According to PBEsol, In2Sc3Mg [P4/mmm] has a calculated Eg of 0.00 eV. According to HSE06, the (010) facet of MoVAs4 [Cm] (thickness t = 4.9 Å) has a calculated Eg of 0.00 eV.